First-principles data

triclinic CaAgF$_{5}$ [P$\bar{1}$]; r2SCAN; mass of F$_{2}$ liberated in step 1 per unit mass of starting material: 7.8 %